Simulation summary

KAgBr2 [P-3m1], +1.5% biaxial strain in the (0001) plane
functional: DFT-LDA
cell volume per atom: 27.3 A^3/atom

A-type lanthanum oxide, +2% [1-100] uniaxial strain, lateral dimensions fixed
functional: DFT (PBE)
remark: doubtful
CBM effective mass: 1.56 m_0